* BiSbS3, 2D slab, +1.6% biaxial strain in its plane: optB88-vdW (remark: doubtful) electron affinity (EA) 5.84 eV